Simulation summary

crystal	system	functional	IE of occupied level 7, numbered from the top with degenerate levels merged [eV]	IE of occupied level 8, numbered from the top with degenerate levels merged [eV]	IE of occupied level 9, numbered from the top with degenerate levels merged [eV]	IE of occupied level 10, numbered from the top with degenerate levels merged [eV]
gaseous (CH2SiH2)2	name: 1,3-disilacyclobutane	G0W0@ωB97X-D3(BJ)//ωB97X-D3(BJ)	14.1	15.1	16.9	17.2